Calculated properties

We ran TPSS on MgZn4Te5 (R-3m) (remark: doubtful: it includes the strain energy of another functional's geometry) and found that its formation energy is -0.29 eV per atom. We ran SOGGA on Al₂ScSn (P4/mmm) and found that its formation energy is -0.41 eV per atom.